With optB86b-vdW, we obtain for Sr2CuO4 in I4/mmm a cell volume per atom of 13 A^3/atom. With r²SCAN, we obtain for CaAlPO in P63mc a cell volume per atom of 18 A^3/atom. Calculations on Mg3La3Cu2AuZn3 in Imm2 with r2SCAN+SOC yield a cell volume per atom of 22 A^3/atom. With rVV10, we obtain for Al2ZrN2 in C2/m a cell volume per atom of 12 A^3/atom. With OFR2, we obtain for Zr2MoAu in P4/mmm a cell volume per atom of 19 A^3/atom. With BLYP, we obtain for Na2Pb2Se3 in C2/m a cell volume per atom of 35 A^3/atom. With r2SCAN+rVV10, we obtain for Mn2CoAl in F-43m ((110)-plane biaxial strain: +3%) (remark: doubtful: the run may have ended in a false, metastable or unconverged electronic or spin state) a cell volume per atom of 13 A^3/atom. With SCAN+rVV10, we obtain for rock-salt calcium selenide in Fm-3m a cell volume per atom of 26 A^3/atom. Calculations on KSrMg4 in F-43m with r²SCAN yield a cell volume per atom of 32 A^3/atom. With PET-OMAD-S (machine-learned potential), we obtain for Ga2SbS4 in I4/m a cell volume per atom of 23 A^3/atom. Calculations on Cu2ZnSiSeSTe2 in Cm with HISS yield a cell volume per atom of 23 A^3/atom. Calculations on Ca2Al2Se5 in P-3m1 ((0001)-plane biaxial strain: +1%) with HSE06+D3 yield a cell volume per atom of 26 A^3/atom.